Calculated properties

Formula  Space group  System  Method  Remark  Formation energy [eV per atom]
VTaSiC$_{3}$  #156  -  HSE06  doubtful: it includes the strain energy of another functional's geometry  0.04
Na2MnI6  Fm-3m  -  vdW-DF2  doubtful: it includes the strain energy of another functional's geometry  -1.04
Cd2Zn4S5Te  P3  -  PET-OMAD-S (machine-learned potential)  -  -0.68
Sc$_{5}$OsPd$_{4}$  #123  -  r2SCAN+rVV10  -  -0.86
Hf$_{4}$Pd$_{2}$AgAu$_{5}$  #107  I4mm ordering, 40% unlike pairs  r²SCAN  -  -0.67
In$_{2}$Ga$_{2}$Se$_{3}$Te$_{3}$  #10  -  PET-OMAD-S (machine-learned potential)  doubtful: it includes the strain energy of another functional's geometry  -0.30
Pd3Ni3Ge2Si2  Cm  -  HSE06  doubtful: it includes the strain energy of another functional's geometry  -0.42
Sr$_{2}$ScNbO$_{6}$  #87  -  r²SCAN  -  -3.47